Calculated properties

quartz (SiO2) (P3_221, #154) by HSE06@PBE -> calculated widest band gap in the vicinity of the Fermi level 7.814 eV, calculated gap between the highest occupied and lowest unoccupied levels 7.814 eV [expt.: band gap = 9.0 eV (quartz, approximate)]
ordered Si1.5Ge1.5N4 (Pm, #6) by HSE03 -> calculated widest band gap in the vicinity of the Fermi level 4.627 eV, calculated gap between the highest occupied and lowest unoccupied levels 4.627 eV